Simulation summary

| compound | symmetry | system | method | remark | result |
|---|---|---|---|---|---|
| tetragonal rutile tin dioxide | - | interstitial hydrogen atom adjacent to a nitrogen atom occupying an oxygen lattice site (H(i)–N(O)), charge state 0 | DFT (r2SCAN) | such values missed their lab check, which had only other elements | initial-state contribution to the Sn 3d XPS binding-energy shift from the pristine crystal, averaged over 3 atoms 2.2 Å from the defect centre -0.08 eV; initial-state Sn 3d core-level shift ΔEB with respect to the perfect crystal for the atom at 3.1 Å from the defect centre 0.05 eV |
| Co impurity in the coherent twin boundary (Σ3 [1-10](111) symmetric tilt) of FCC Cu | - | substituted for Cu, areal solute concentration 6.02 atoms/nm² | LDA + Landauer transport | the same calculation in r2SCAN missed its lab check on pure metals' clean boundaries; the solute hardly binds there; the solute's site lies off the boundary plane; the functionals differ widely on the added resistance; what a magnetic solute adds depends strongly on the functional; may not be converged | RA_↑ 0.281 fΩ m²; AR_↓ 1.37 fΩ m² |
| In-Ga-Zn oxide (amorphous, 3:1:2 metal atomic ratio) | - | O atom (bonded to 1 In and 2 Ga; 3.28 Å from the defect) at interstitial H (charge +1; as a hydroxyl; nearest metals In at 2.6 Å, In at 2.7 Å, In at 2.7 Å, Zn at 2.9 Å and Ga at 3.0 Å) | DFT (r2SCAN) | not checked against measurements; a learned potential made the glass; the structure isn't a minimum in HSE06; without the cell's charged background, about 0.2 eV higher per unit of positive charge; with the core hole its sign may differ | initial-state O 1s core-level binding energy shift relative to the O average in the defect-free film 0.57 eV; initial-state O 1s core-level binding energy shift relative to the same atom in the defect-free structure -0.17 eV |
| 180° (110) wall between ferroelectric domains of Pca21 orthorhombic Hf0.5Zr0.5O2 | - | with the tetragonal pattern kept and the polar layers in register, cations ordered in planes that alternate along c | DFT (r2SCAN) | not checked against measurements | γDW 321.2 mJ/m²; wall-migration barrier for the entire wall advancing one step, each O staying in its own cation tetrahedron 64.0 mJ/m²; ΔP across the wall (O staying in its cation tetrahedron) 103.7 μC/cm² |
| Ta(NH2)Br5*-to-Ta(HBr)(NH)Br4* step on an ε-TaN(10-11) slab terminated by N atoms | - | - | RPBE//rev-vdW-DF2 | the barrier may be far too high, as the path may not begin at the reactant's lowest pose | transition-state energy relative to the adsorbed reactant 1.73 eV |
| product-side complex on the gas-phase ligand-exchange pathway from RuCl2(CO)3 + AlH3 to RuHCl(CO)3 + AlH2Cl | - | singlet spin state | ωB97X-D3(BJ) | - | S − S(separated reactants) at 298 K and 1 bar -151.9 J/(mol K); bond length d_Ru–Al of the additional bond between the two reacting species 2.65 angstrom; Mayer bond order (MBO) of the additional Ru–Al bond linking the reactants 0.33; bond length d_Ru–H of the additional bond between the two reacting species 1.69 angstrom; Mayer bond order (MBO) of the additional Ru–H bond linking the reactants 0.53; bond length d_Cl–Al of the additional bond between the two reacting species 2.22 angstrom |
| CH3Br adsorbed on Si-terminated TaSi2(10-12) | - | - | optB88-vdW//rev-vdW-DF2 | the same calculation in rev-vdW-DF2 missed its lab check | E_ads (negative if bound) -0.46 eV; reaction energy to form it from the gases CH4, HBr and H2 0.27 eV |
| bare (110) face of tungsten | - | bis(cyclopentadienyl)dihydridomolybdenum adsorbed on a full inhibitor layer of acetylacetone (enol) (bound by Hacac → C5H7O2* + ½ H2; 2.7 per nm²), less one molecule per cell,, lateral cell area: 1.48 nm² | transition-state theory on r2SCAN+rVV10 | not checked against measurements; with estimated vibrations | Arrhenius E_des for intact molecular desorption at 250 °C 2.82 eV; lg(A/s⁻¹) for desorption of the undissociated molecule, T = 250 °C 17.9; 150 °C rate constant for desorption as the intact molecule, as log10(k/s⁻¹) -15.7; 250 °C rate constant for desorption as the intact molecule, as log10(k/s⁻¹) -9.3; 350 °C rate constant for desorption as the intact molecule, as log10(k/s⁻¹) -4.9 |
| atomic S adsorbed on α-quartz SiO2(0001) with 9.7 geminal silanols per nm² | - | coverage 0.70 per nm² | rev-vdW-DF2//r2SCAN+rVV10 | the same calculation in r2SCAN+rVV10 missed its lab check; at best metastable, as a reacted form is lower in r2SCAN+rVV10 | adsorption energy E_ads (negative = exothermic) -0.71 eV |
| O-terminated TiN(111) with 1 ML O on the sites of the next N layer and H on 1/3 of the O atoms | - | reaction O-H* + AlMe2(OiPr) → O-AlMe(OiPr)* + CH4 (AlMe2(OiPr) = isopropoxodimethylaluminium), lateral cell area: 0.93 nm² | optB88-vdW//r2SCAN+rVV10 | r2SCAN+rVV10 missed its lab check on barriers | transition-state energy referenced to the reactants at infinite separation -1.95 eV |
| polar orthorhombic (Pca21) Hf0.5Zr0.5O2 with Sc on 6.25% of the cation sites and compensating vacancies on 1.56% of the O sites | - | (111) film at -3% biaxial strain, one quasi-random Hf15Zr15Sc2O63 cell, lowest unconstrained path found for polarization reversal in 32 formula units | r2SCAN+rVV10 | - | VTS per cation 32.80 Å³; theoretical energy band gap (at the transition state) 4.26 eV |
| aniline adsorbed on Si(111), with one H on each top Si atom | - | molecular adsorption, coverage 0.87 nm⁻² | rev-vdW-DF2//r2SCAN+rVV10 | not checked against measurements | adsorption energy E_ads (negative = exothermic) -0.41 eV |
| amorphous InGaZnO4 of low density (5.24 g/cm³) | - | Zn atom (bonded to 4 O; 3.35 Å from the defect) at interstitial H (charge -1; as a hydroxyl; nearest metals Zn at 2.4 Å, Ga at 2.6 Å, In at 2.6 Å, In at 2.7 Å and Ga at 2.9 Å) | DFT (r2SCAN) | such values missed their lab check; a learned potential made the glass; metals trap two of the electrons, and in HSE06 such forms are almost never as stable as charge +1 | ⁶⁷Zn quadrupole coupling constant (C_Q) 51.1 MHz; electric field gradient asymmetry parameter 0.03 |
| AlF3 + Si2H6 → Al(SiH3)F2 + SiH3F (silylation, gas phase) | - | - | transition-state theory with Eckart tunneling on CCSD(T)//ωB97X-D3(BJ) | not checked against measurements | log10 k_HPL at 100 °C (k in cm³/molecule/s) -26.3; log10 k_HPL at 200 °C (k in cm³/molecule/s) -23.7; log10 k_HPL at 300 °C (k in cm³/molecule/s) -21.9; log10 k_HPL at 400 °C (k in cm³/molecule/s) -20.6 |
| Ni3Al | Pm-3m | interstitial F, under 1 bar of F2, if no compound forms | RPBE on rescaled r2SCAN geometries | not checked against measurements; run without spin, though r2SCAN would give the crystal moments | log₁₀ ceq (dissolved F atoms per host atom, T = 100 °C) -19.3; log₁₀ ceq (dissolved F atoms per host atom, T = 400 °C) -12.6; log₁₀ ceq (dissolved F atoms per host atom, T = 800 °C) -9.5 |
| prereaction complex for the insertion CuCl(g) + SiH2(g) → Cu(SiH2Cl)(g) | - | singlet spin state | r2SCAN-D4//ωB97X-D3(BJ) | not checked against measurements | H_rel (298 K, separated reactants as zero) -241.1 kJ mol⁻¹ |
| a 4-atom Co cluster on Ti(0001) | - | lowest form found, unreacted with the surface | r2SCAN+rVV10 | this method missed its lab check; the slab's magnetism may be an artefact; its magnetic state differs between methods | island binding energy per atom with respect to well-separated adatoms (> 0 if bound) 0.32 eV; E_detach (one atom to an isolated adatom) 0.43 eV; per-atom atomization energy of the supported cluster, to free atoms and the bare surface 4.47 eV; dissociation energy into adsorbed 2-atom and 2-atom clusters 0.35 eV |
| Al-doped InGaZnO4 (R3m, 11.1% of In sites substituted, 1.4×10²¹ cm⁻³) | - | crystal with Ga and Zn in separate layers, periodic array of neutral dopants, at the undoped r2SCAN lattice, site symmetry m | DFT (r2SCAN) | not checked against measurements; the cell's shape limits the site symmetry | avg. NN bond length at the Al atom 1.990 angstrom; shortest bond length around Al 1.980 angstrom; max. Al NN distance 2.008 angstrom; deviation of the aluminum position from the ideal site 0.01 angstrom; mean bond distance between the atom to be replaced and its first neighbours in the perfect host crystal 2.188 angstrom |
| wurtzite-phase Al0.67Sc0.33N (0001) layer between two grounded Hf (0001) contacts | - | thickness: 8 cation planes, alloy ordering: zigzag chains of the minority cation, electrodes: hcp Hf strained to the film, domain state: single | spin-polarized r2SCAN+rVV10 on geometries relaxed without spin | the same calculation in r2SCAN+rVV10 missed its lab check; an interface reacted; a band edge is near the Fermi level in r2SCAN+rVV10, so carriers may spill into the film; includes any change in the interface's bonding | electron barrier change ΔΦn upon polarization switching (away from the electrode minus toward it) -0.68 eV |
| 4H-SiC | P63mc | B on Si's site, 4H polytype, hexagonal (h) Si site, charge -1, no free-carrier scattering, 1e20 defects/cm³, averaged over directions | HSE06 (partly with r2SCAN force constants) + T-matrix and Boltzmann transport | the same calculation in r2SCAN missed its lab check on dopants that give free carriers; the defect's scattering is probably a little low | LTC at 300 K with a 20 nm boundary MFP 29.4 W/(m K); LTC at 300 K with a 100 nm boundary MFP 79.9 W/(m K); LTC at 300 K with a 1000 nm boundary MFP 199 W/(m K) |
| titanium at the coincidence-lattice interface of rhodium (111) with the (0001) face of β-phase Si3N4 | - | Rh-site substitutional solute 0.8 Å off the interface plane, 1 solute per 1.56 nm², 25:3 surface-cell ratio, 30° in-plane rotation, Si3N4 under 2% and 2% strain | DFT (r2SCAN) | not checked against measurements; an idealized interface, with no sites tried inside the Si3N4 | solute segregation energy, referenced to a substitutional site in bulk Rh (negative values favour segregation) -0.43 eV |
| gas-phase reaction MoO2Br2 + C6H5OH → MoO(OC6H5)(OH)Br2 | - | second reactant: a molecular model of a phenolic hydroxyl; surface modeled: an oxidised carbon mask, or a resist | transition-state theory with Eckart tunneling on ωB97M-V//ωB97X-D3(BJ) | not checked against measurements | base-10 logarithm of the high-pressure-limit probability of reaction per collision at 100 °C -16.3; base-10 logarithm of the high-pressure-limit probability of reaction per collision at 200 °C -14.3; base-10 logarithm of the high-pressure-limit probability of reaction per collision at 300 °C -13.0; base-10 logarithm of the high-pressure-limit probability of reaction per collision at 400 °C -12.0 |
| reaction HMe-amd* → Me-amd* + H* on Ni-terminated δ-Ni2Si(100) (axes b < a < c) | - | HMe-amd: N,N'-dimethylacetamidine, Me-amd: N,N'-dimethylacetamidinate | rev-vdW-DF2 | this method missed its lab check | transition-state energy relative to the adsorbed reactant 0.92 eV; TS energy vs. gas-phase reactant -1.06 eV |
| reaction Mo(acac)* → Mo* + acac* on Mo(110) | - | acac: acetylacetonate | RPBE//rev-vdW-DF2 | this method puts whole depositions too far uphill | reaction energy relative to isolated adsorbed species, without coadsorbate interactions -0.06 eV |
| SrPtIn2 | #63 | structure optimized with r2SCAN, axes chosen so that b > c > a | DFT (r2SCAN) | - | Sharvin conductance per unit area through the (001) plane 0.474 ×10¹⁵ S/m²; Sharvin conductance per unit area through the (100) plane 0.409 ×10¹⁵ S/m²; Sharvin conductance per unit area through the (010) plane 0.296 ×10¹⁵ S/m²; Sharvin conductance per unit area through the (110) plane 0.394 ×10¹⁵ S/m²; Sharvin conductance per unit area through the (101) plane 0.415 ×10¹⁵ S/m²; Sharvin conductance per unit area through the (011) plane 0.442 ×10¹⁵ S/m² |
| gaseous IF6 | - | name: iodine hexafluoride | ωB97M-V without VV10//ωB97X-D3(BJ) | - | μ_tot 0.00 D |
| a free-standing (001) film of 6 cation layers cut from monoclinic (P21/c) HfO2 | - | 2×1 cell, bare, doped with 1 Al for Hf and 1 interstitial H per 53 Å² cell, dopants in the middle layers | r2SCAN on r2SCAN+rVV10 geometries | not checked against measurements | dopant solution energy (sources: corundum and H2O, sink: monoclinic HfO2) 0.859 eV per Al; absolute difference in vacuum-level step between the doped and undoped films 0.05 eV |
| MeCp adsorbed on Rh(111) | - | - | rev-vdW-DF2 | this method missed its lab check | formation energy referenced to gas-phase CH4 and H2 4.05 eV |
| Nd:Hf0.5Zr0.5O2 in the antipolar Pbca phase, 12.5 cation% Nd, with compensating V_O on 3.12% of O sites | - | zero external stress, random alloy modelled by one Hf14Zr14Nd4O62 SQS | r2SCAN+rVV10 | - | cell volume per cation 34.59 Å³ |
| thermal ALD of TiSi2 on Si-terminated C49-TiSi2(021) (axes a < c < b) from Ti(N(CH3)2)4, then SiH4 | - | doses: 10 Pa for 2 s then 100 Pa for 10 s, with 5 s purges | a mean-field microkinetic model on r2SCAN+rVV10//rev-vdW-DF2 (worse than guessing on published processes) | this model missed its lab check; the model has no sink for the precursor's carbon, so any that stays limits growth; no growth of TiSi2, with solid C favoured; that may be false, as this functional puts deposition too far uphill | net growth per cycle of silicon at a deposition temperature of 100 °C 0.00 atoms/nm²; net growth per cycle of titanium at a deposition temperature of 100 °C 0.00 atoms/nm² |
| wurtzite beryllium oxide | - | interstitial hydrogen atom (H(i)), defects of charge -1 at 1×10²⁰ cm⁻³, no scattering by free electrons or holes, mean over crystal directions | PBEsol (partly with r2SCAN force constants) + T-matrix and Boltzmann transport | the same calculation in r2SCAN missed its lab check on dopants that give free carriers; the defect's scattering is probably a little low | lattice thermal conductivity at 300 K with defect scattering from force-constant changes only (defect mass neglected) 210 W/(m K) |
| an isolated pair of neutral Cu and Y atoms | - | lowest electronic state found | scalar-relativistic r2SCAN | - | highest occupied molecular orbital energy at a separation of 2 Å -3.25 eV; highest occupied molecular orbital energy at a separation of 2.2 Å -3.54 eV |